the NaPd3Hg5(001) surface (No. 39) was studied in DFT-r2SCAN, where its specific surface energy equals 0.59 J/m².